Calculated properties

crystal & space group & system & functional & remark & result \\
\hline
gas-phase dissociative ionization e⁻ + Ru(NH2)(hfac)(CO)2 → Ru(hfac)(CO)2 + NH2⁺ + 2 e⁻ & - & hfac: hexafluoroacetylacetonato & PBE0-D3(BJ)//ωB97X-D3(BJ) & not checked against measurements & thermochemical threshold energy at 0 K 13.21 eV \\
monoclinic zirconium(IV) oxide & - & As_O defect, 4-fold Zr-coordinated O site, mean distance 2.21 Å, total magnetic moment 1 μB for q = +4 and 0 μB for q = +3 & HSE06 & it has rearranged away from the named sites; one charge is never the lowest (negative U); such values missed their lab check & emission width at 0 K (electron capture at charge +4) 0.50 eV \\
an O vacancy with 2 N in place of 2 O beside it near the interface of orthorhombic Hf0.5Zr0.5O2(100) on amorphous SiO2 & - & 0.3 Å into the orthorhombic Hf0.5Zr0.5O2 from interface 1 & r²SCAN & one site in one model; a metastable level in HSE06; the defect moves or rebonds away from this site; a nearby site is lower; a lower state of another sort isn't counted; includes a wider rearrangement of the stack; the same calculation in HSE06 missed its lab check & transition level above valence band of orthorhombic Hf0.5Zr0.5O2 (+5/+4) 1.66 eV \\
corundum (aluminum(III) oxide) & - & Mg_Al–Si_Al pair, charge -1, spin 1/2, about C1 symmetry, nucleus: O with 1 Si at 1.73 Å and 3 Al at 1.89 to 2.09 Å, 1.73 Å from the atom with the most spin & r2SCAN on HSE06 geometries & this charge is never the stable one & net spin on the atom (in its Voronoi cell) 0.046 electrons \\
wurtzite zinc monoxide & P6₃mc & Cu_Zn defect, 1 × 10^20 defects per cm^3, each with charge +1 and 2 unpaired electrons, no phonon scattering by free carriers & r2SCAN + T-matrix and Boltzmann transport & this method missed its lab check on dopants that give free carriers; leaves out scattering by the defect's spin or reorientation; the change in the bonds probably reaches beyond the atoms calculated; the longest shear waves are probably too slow; sensitive to a small gap between the defect's levels & mean phonon-defect scattering rate from the mass change alone (0.5 THz) 9.7e-06 ns⁻¹; mean phonon-defect scattering rate from the mass change alone (1 THz) 0.00015 ns⁻¹ \\
rhodium aluminide & Pm3̄m & vacancy-mediated ruthenium diffusion, occupying the Rh lattice site, associated with a missing Rh atom & optB86b-vdW on r2SCAN geometries & the same calculation in r2SCAN missed its lab check & activation energy of diffusion at a fixed vacancy concentration 3.93 eV \\
O_i near the a-SiO₂/a-InGaZnO₄ interface & - & 5.1 Å from interface 1 on the amorphous InGaZnO₄ side, 1 O neighbours at q = +2, 1 Ga, 1 In and 1 Zn neighbours at q = 0 & HISS & one site in one model; a metastable level in HSE06; includes a wider rearrangement of the stack; the defect moves or rebonds away from this site; its depth differs with its charge; the same calculation in HSE06 missed its lab check & transition level above valence band of amorphous InGaZnO4 (+1/0) 1.88 eV \\
first intermediate in the aqueous cleavage of the Si-N bond of Si(NHSiH3)(NH2)2-NHSiH3 (a cluster model of silicon nitride) by HF2⁻ with NH4⁺ & - & 3 further explicit waters, etchant at 1 mol/L, its parts already together, associative path; at this point: adduct & ωB97M-V/SMD//B3LYP-D4 & - & Si-N Wiberg bond order (bond to the leaving group) 0.75; intrinsic atomic orbital charge on the central Si 1.75 e; intrinsic atomic orbital charge on the leaving N -1.18 e; Si-F Wiberg bond order (new bond) 0.45 \\
titanium disilicide & Cmcm & V_Ti–N complex, N adjacent to 3 Si and 1 Ti & r2SCAN+rVV10 on rescaled r2SCAN geometries & not checked against measurements & binding energy of interstitial N to the vacancy (positive if they attract, without zero-point energy) 1.07 eV; binding energy of interstitial N to the vacancy (positive if they attract, with zero-point energy from r2SCAN) 1.07 eV \\
yttrium and niobium co-doped HfO₂, antipolar orthorhombic phase (Pbca), at 6.25% and 6.25% of cation sites, respectively & - & coherent with the (001) plane of the polar phase at +2% biaxial strain, in its own most stable orientation, one SQS supercell (Hf₂₈Y₂Nb₂O₆₄) & HSE06 on r2SCAN+rVV10 geometries & not checked against measurements & calculated band gap (counting any defect levels) 4.58 eV \\
amorphous ZrO2 on amorphous Al2O3 & - & Zr atom (bonded to 6 O at 2.04 to 2.16 Å; 2.4 Å from the defect's centre; 2.8 Å into the amorphous ZrO2 from the interface) at an O vacancy (charge +2; 1.9 Å into the amorphous ZrO2 from the interface) in a stack & PBEsol ΔSCF on HSE06 geometries & atoms' shifts narrowly missed their lab check; one small model of the interface; includes a wider rearrangement of the stack; atoms move off their sites; the defect has rebonded away from its first site & core-level Zr 3d binding-energy shift (relative to the same atom without the defect) 0.41 eV; initial-state part of the Zr 3d shift (relative to the same atom without the defect) 0.38 eV; final-state (screening) part of the Zr 3d shift (relative to the same atom without the defect) 0.03 eV \\
amorphous In-Ga oxide (In:Ga = 2:1) & - & O atom (of a hydroxyl; neighbours In at 2.09 Å (which has 5 O), In at 2.12 Å (6 O); H at 0.981 Å; 0.98 Å from the defect) at an O vacancy holding two H (charge +2; as one H on metal and a hydroxyl; the missing O was bonded to 2 In and 2 Ga; nearest metals Ga at 1.9 Å, In at 2.2 Å, In at 2.3 Å, Ga at 3.3 Å and Ga at 3.5 Å) & r2SCAN ΔSCF & a learned potential made the glass; without the cell's charged background, about 0.2 eV higher per unit of positive charge & core-level O 1s binding-energy shift (relative to its element's mean in the defect-free film) 1.41 eV \\
SiHCl₃ adsorption on hydroxylated hexagonal La₂O₃(0001), OH coverage 10.0 nm⁻² & - & coverage 0.83 per nm², reacted: split into SiHCl2 (on O) and Cl (on La), 1 Si-Cl bond opened & ωB97M-V//r2SCAN+rVV10 & not checked against measurements; one of several forms of this termination; the surface is metastable, as it has a lower form; other products may be lower & reactive adsorption energy from the gas (negative if exothermic) -2.80 eV \\
(0001)-oriented wurtzite Al₀.₆₇Sc₀.₃₃N sandwiched between bottom Pt(111) and top W(110) in short circuit & - & 8 cation planes thick, ordered alloy with zigzag chains of the rarer cation, fcc Pt and bcc W strained to fit the film, abrupt single-domain model & r2SCAN+rVV10 & not checked against measurements; an electrode reconstructed; such voltages were far off in lab checks, mostly with the wrong sign & built-in voltage (top electron barrier minus bottom, at zero displacement field) -0.76 V \\
Zn(CH₂)(CH₃) + NH₃ abstraction channel of the gas-phase Zn(CH₃)₂ + NH₂ reaction & - & - & r2SCAN-D4//ωB97X-D3(BJ) & the same calculation in ωB97M-V missed its lab check on activation energies & activation enthalpy at 298 K (from separated reactants, doublet path) 9.7 kJ/mol \\
Si at the Σ9 symmetric tilt GB in fcc Ir with boundary plane (114) and tilt axis [11̄0] & - & replacing Ir, 0.8 solute atoms per nm² & r²SCAN & a lower structure may exist & shortest Si-Ir distance 2.44 Å; Bader charge of the Si solute 1.31 e; expansion normal to the boundary, relative to the clean one -0.03 Å \\
CH₄ on an otherwise clean Ru(101̄0) surface & - & intact molecule, surface coverage 1.09 nm^-2 & r2SCAN+rVV10 & this method missed its lab check & adsorption energy (negative if bound) -0.36 eV \\
the gas-phase protolysis Si(CH3)(OCH3)3 + CH3OH → Si(OCH3)4 + CH4 & - & - & PBE0-D3(BJ)//ωB97X-D3(BJ) & - & reaction enthalpy at 298 K -109.2 kJ/mol \\
amorphous Ga-Zn mixed oxide with a molar Ga-to-Zn ratio of 1:1 & - & Ga atom (bonded to 5 O; 3.75 Å from the defect) at an O vacancy with one H 2.5 Å away (charge -1; as H on metal; the missing O was bonded to 1 Ga and 2 Zn; the metals nearest to the vacant site are Ga at 1.6 Å, Zn at 1.7 Å, Zn at 2.2 Å, Ga at 2.9 Å and Ga at 3.3 Å) & LAK on r2SCAN geometries & such values missed their lab check; a learned potential made the glass; metals trap two of the electrons & quadrupole coupling C_Q of ⁷¹Ga -20.0 MHz \\
splitting of HCOOH* into HCO* and OH* on the (321) face of molybdenum with preadsorbed fluorine at 10.8 × 10¹⁴ cm⁻² & - & simulation cell of 1.11 nm² in the surface plane & rev-vdW-DF2 & this method missed its lab check on clean surfaces' barriers & activation barrier from the adsorbed reactant 0.41 eV; energy of the transition state less that on the clean surface, both relative to the gas 1.29 eV \\
amorphous SiO₂ surface with 4.1 OH groups per nm² & - & band of the symmetric Si-O stretch of O bonded to C and Si (mixed with the Si-C stretch of CH2 bonded to C and Si; one mode per cell) at the reacting site after the step O-H* + Si(nPr)(OMe)3 → O-Si(nPr)(OMe)2* + MeOH, lateral cell size 1.5 nm² & rev-vdW-DF2 & such values missed their lab check in r2SCAN+rVV10; one small patch, and a learned potential made the glass; the product may have lower forms & harmonic wavenumber 779 cm-1 \\
InGaZnO4 & P2/m & Li on Zn's site next to Li on Zn's site, with its cations ordered, net spin 1 μB at charge +1 and 0 μB at charge 0 & DD-r2SCAN & from an extrapolated curve; such barriers missed their lab check, and real ones can be far lower & Marcus capture barrier (electron capture at charge +1) 0.47 eV; classical capture barrier from the configuration-coordinate curves (hole capture at charge 0) 0.02 eV; Marcus capture barrier (hole capture at charge 0) 0.02 eV \\
Ga vacancy near the interface of an Al₂O₃ layer on an In₀.₅Ga₀.₅As(110) substrate & - & interface 1 (Al₂O₃ on the upper (110) face of In₀.₅Ga₀.₅As), 1.0 Å into In₀.₅Ga₀.₅As, bonded to 3 As + 1 O & HSE06 & one site in one model; the defect moves or rebonds away from this site & net spin moment (charge state +2) 1 μB; shortest distance across the vacancy, As-As (charge state +2) 2.43 Å; largest Hirshfeld spin of one atom, on As (charge state +2) 0.62 μB \\
GaP (F-43m) with a substitutional carbon concentration of 1.5×10²¹ cm⁻³ (6.25% of the gallium sublattice) & - & periodic neutral impurities, r2SCAN lattice of the undoped host, spin-orbit coupling neglected & TASK on r2SCAN geometries & not checked against measurements & shift of the valence band edge on doping (aligned at the host's cores) -0.051 eV; spectral weight kept by the valence band edge 92 %; share of the valence band edge on C 0.9 %; spin splitting of the valence band edge (minority minus majority) 0.031 eV; shift of the conduction band edge on doping (aligned at the host's cores) -0.096 eV; spectral weight kept by the conduction band edge 68 % \\
amorphous 4:1:1 indium-gallium-zinc oxide & - & O atom (bonded to 4 In; 3.07 Å from the defect) at an O vacancy with one H 4.2 Å away (charge -1; as H on metal; the missing O was bonded to 1 In and 2 Ga; the metals nearest to the vacant site are Zn at 1.7 Å, In at 1.8 Å, In at 2.3 Å, In at 2.4 Å and Ga at 3.5 Å) & LAK on r2SCAN geometries & such values missed their lab check; a learned potential made the glass; metals trap two of the electrons, and in HSE06 such forms are almost never as stable as charge +1 & quadrupole coupling C_Q of ¹⁷O -1.83 MHz \\
Ge(100)-(2×1) with every dimer capped by one SH and one H, the SH groups aligned on one side of the row & - & Hf atom (in C6H18HfN3; bonded to 3 N, and to S of the surface) of the adsorbed product of the step S-H* + Hf(NMe2)4 → S-Hf(NMe2)3* + HNMe2, surface concentration Γ = 0.78 nm⁻² & r2SCAN on r2SCAN+rVV10 geometries & the product may have lower forms & Bader charge of Hf (ground state) 2.24 e; Bader charge of Hf (with the core hole, counting its charge) 2.20 e; adsorbate's gain of Bader electrons with the core hole (which overstates the charge transfer) 0.30 \\
the reaction Al(CH3)2Cl* → Al(CH3)2* + Cl* on Al-terminated D023-ZrAl3(110) & - & - & optB88-vdW//rev-vdW-DF2 & the same calculation in rev-vdW-DF2 missed its lab check & activation barrier from the adsorbed reactant 0.12 eV; energy of the transition state relative to the gas-phase reactant -1.30 eV \\
SiHI₂(ads) on (Ni,Si)-terminated NiSi(111) with PF₃(ads) already present at 2.6 nm⁻² & - & simulation cell of 1.16 nm² in the surface plane & rev-vdW-DF2 & an adsorbed state may be short-lived & shortest bond from adsorbate Si to surface Si 2.35 Å; shortest bond from adsorbate I to surface Si 2.92 Å; longest I-Si bond length within the adsorbate 2.60 Å; Si-H bond length within the adsorbate 1.49 Å \\
V2AlC & P63/mmc & B migration by the interstitial mechanism, in the fastest direction, within the (001) plane, under 1 bar each of B2H6 and H2, as if the solution stayed dilute and no compound formed & r2SCAN + harmonic transition-state theory & not checked against measurements & log10 of the permeability in atoms/(m s) (100 °C) -6.9; log10 of the permeability in atoms/(m s) (400 °C) 8.4; log10 of the permeability in atoms/(m s) (800 °C) 15.6 \\
bare anatase TiO2(101) & - & ordered monolayer of the phosphonic acid C12H24F3O3P (R-PO(OH)2 → RPO3H* + H*, R = 12,12,12-trifluorododecyl, H* on a surface anion), 2.58 molecules per nm², 1 per cell & rev-vdW-DF2 & this kind of calculation missed its lab check; such tilts were far too large & tilt of the tails from the surface normal 63 degrees \\
substitutional nitrogen (N_O) with additional hydrogen near the a-Al₂O₃/a-InGaZnO₄ heterointerface & - & 6.6 Å into the a-InGaZnO₄ from interface 2 & HSE06 & one site in one model; a metastable level; the glass itself may hold the carrier; the passivant doesn't stay bonded at the defect; includes a wider rearrangement of the stack; this method missed its lab check & transition level above valence band of amorphous InGaZnO4 (+1/0) 0.93 eV \\
hafnium diboride & P6/mmm & iron diffusing interstitially & r²SCAN & a structure wasn't relaxed in its final electronic state & magnetic moment of Fe (in the lowest state) 0.89 μB; relaxation volume (in the lowest state) 22.3 Å³; shortest Fe-B distance (in the lowest state) 1.91 Å \\